Computed values

PBE gives Na3LiBr2Cl2 (space group Cmm2) a mean electron effective mass of 0.45 electron masses.

PBE+D3(BJ) predicts that KRbSn2O3 (space group R-3m, No. 166) has a mean electron effective mass of 0.29 electron masses.

LDA predicts that a sheet of W2SSe3 (space group C2/m) (2 layers) (remark: doubtful) has a mean electron effective mass of 0.75 electron masses.

PBE predicts that InGaScAlO6 (space group Cm, No. 8) has a mean electron effective mass of 0.34 electron masses.

PBE+D3(BJ) predicts that Tl3Al2GaSe5Te (space group Cm, No. 8) has a mean electron effective mass of 0.09 electron masses.

PBE predicts that Ba3SrF4Cl4 (space group I4mm) has a mean electron effective mass of 0.60 electron masses.

rev-vdW-DF2 predicts that a sheet of ScHO2 (space group Cmc21) (1 layer) has a mean electron effective mass of 0.86 electron masses.

optB88-vdW predicts that Sn4Ge4SSe5Te2 (space group Pm, No. 6) has a mean electron effective mass of 0.29 electron masses.

r2SCAN predicts that PbAl2SnO6 (space group R3) has a mean electron effective mass of 0.58 electron masses.

PBE gives YAl4N5 (space group Immm) a mean electron effective mass of 0.46 electron masses.

rev-vdW-DF2 predicts that Sn8SSe5Te2 (space group Pm, No. 6) has a mean electron effective mass of 0.21 electron masses.

PBEsol+D3 predicts that a nanosheet of HgSbS3 has a mean electron effective mass of 0.36 electron masses.

PBE predicts that Ti2CO6 (space group C222, No. 21) (remark: doubtful) has a mean electron effective mass of 1.58 electron masses.

r2SCAN predicts that alpha-AlAsO4 has a mean electron effective mass of 0.52 electron masses.

PBE+D3(BJ) gives InGaAl4N6 (space group Cm, No. 8) a mean electron effective mass of 0.27 electron masses.

optB86b-vdW gives Mg2SnSiN4 (space group Pc, No. 7) a mean electron effective mass of 0.27 electron masses.

PBE+D3(BJ) predicts that ordered In0.5Ga0.5Se (space group Pm, No. 6) has a mean electron effective mass of 0.09 electron masses.

optB88-vdW predicts that Pb2SeSO6 (space group Pm) has a mean electron effective mass of 0.52 electron masses.

r2SCAN gives In3GaAl2N6 (space group Cm, No. 8) a mean electron effective mass of 0.17 electron masses.

r2SCAN predicts that InGa3AlBP6 (space group P1, No. 1) has a mean electron effective mass of 0.37 electron masses.

PBE gives a nanosheet of ordered WS1.5Se0.5 (space group Cm, No. 8) (3-layer-thick film) (remark: doubtful) a mean electron effective mass of 0.47 electron masses.

PBE gives In2Ga2AlAs5 (space group Imm2, No. 44) (remark: doubtful: the gap is so narrow that the bands may be inverted) a mean electron effective mass of 0.02 electron masses.

r2SCAN predicts that Ga7AlSb2PAs5 (space group Pm, No. 6) has a mean electron effective mass of 0.08 electron masses.

r2SCAN predicts that Ti2N2O (space group Cmc21, No. 36) has a mean electron effective mass of 0.91 electron masses.